Fe2O3 (space group C2/c) by r2SCAN linear response, Monte Carlo -> Curie temperature from linear-response exchange parameters 937 K [lab value: Fe2O3 (γ): Curie temperature = 848 K]